Simulation summary

1. wurtzite gallium(III) nitride (P63mc), Sb_N, charge +2, spin 1, about C1 symmetry, nucleus: Ga with 3 N at 1.89 to 1.90 Å and 1 Sb at 2.51 Å, 2.51 Å from the atom with the most spin: DD-PBE0 on HSE06 geometries (remark: the ground state is unsure) quadrupole coupling eQVzz/h of ⁶⁹Ga 60.0 MHz, net spin on the atom (in its Voronoi cell) 0.103 electrons